Simulation summary

hexagonal ZrNi2Cd3 [P6/mmm], fixed ZrNi2Zn3 cell | vdW-DF2 | density of states within about 0.2 eV of the Fermi level 0.701 states/eV per atom | largest spin moment on one atom 0.000 μB
orthorhombic TiMoGe4 [F222] | SCAN+rVV10 | density of states within about 0.2 eV of the Fermi level 0.440 states/eV per atom
rhombohedral CdRhCl6 [R-3] | r2SCAN | density of states within about 0.2 eV of the Fermi level 0.762 states/eV per atom
SrAuCuGe2 [I-4m2] | PBEsol | density of states within about 0.2 eV of the Fermi level 0.314 states/eV per atom
BaPbAu2As2 [P-3m1], on the lattice of BaCaAu2As2 | LDA | density of states within about 0.2 eV of the Fermi level 0.142 states/eV per atom
cubic WCo7 [Fm-3m], under biaxial strain of -1% in the (001) plane | LDA | density of states within about 0.2 eV of the Fermi level 1.276 states/eV per atom | spin polarisation near the Fermi level -17.64 % | largest spin moment on one atom 1.557 μB | magnetocrystalline anisotropy (positive for an easy axis) 0.026 meV/atom | magnetocrystalline anisotropy per volume (positive for an easy axis) 0.401 MJ/m³ | orbital moment of the most magnetic element 0.045 μB
cubic MnCo2 [Fd-3m], fixed TiCo2 cell | TM | density of states within about 0.2 eV of the Fermi level 0.974 states/eV per atom | spin polarisation near the Fermi level -68.02 % | largest spin moment on one atom 3.497 μB
tetragonal Co4RuSi5 [P4/m] | HISS | density of states within about 0.2 eV of the Fermi level 0.294 states/eV per atom